First-principles data

[DFT-PBEsol] Ba2CaO6W(110) (Fm-3m, no. 225), 5.9 Å thick film: specific surface energy = 0.9 J/m²
[MACE-MPA-0 (machine-learned potential)] SiTi5(10-10) (R32, no. 155), 7.2 Å thick film: specific surface energy = 1.8 J/m²
[DFT-r2SCAN] AuCu3-type Ir3U(111), 11.6 Å thick film: specific surface energy = 2.2 J/m²
[HSEsol] AgBaMg2Si(100) (I4mm, no. 107), 9.1 Å thick film (remark: doubtful: it includes the strain energy of another functional's geometry): specific surface energy = 0.9 J/m²
[DFT-PBEsol] ordered Ag3In0.5Al0.5(11-20) (R-3, no. 148), 7.6 Å thick film: specific surface energy = 1.0 J/m²
[DFT-PBEsol] IrMgTaZn(110) (F-43m, no. 216), 4.4 Å thick film: specific surface energy = 1.7 J/m²
[MACE-MPA-0 (machine-learned potential)] CaLa2Cu2O6 (I4/mmm), (101) surface, 7.4 Å film: specific surface energy = 0.7 J/m²
[DFT-r2SCAN] Au2CoPdSn4(010) (C2/m, no. 12), 4.1 Å thick film: specific surface energy = 0.8 J/m²
[HISS] SeTi(11-20) (P-6m2, no. 187), 6.7 Å thick film (remark: doubtful: it includes the strain energy of another functional's geometry): specific surface energy = 1.1 J/m²
[WC] SbScSr(100) (P4/nmm, no. 129), 6.8 Å thick film (remark: doubtful: it includes the strain energy of another functional's geometry): specific surface energy = 1.0 J/m²
[MS-PBEl] Cd2Hg2SSe3(11-20) (P3m1, no. 156), 10.7 Å thick film (remark: doubtful: it includes the strain energy of another functional's geometry): specific surface energy = 0.1 J/m²
[DFT-r2SCAN] AsSc4Te3(100) (I4/mmm, no. 139), 8.5 Å thick film: specific surface energy = 0.4 J/m²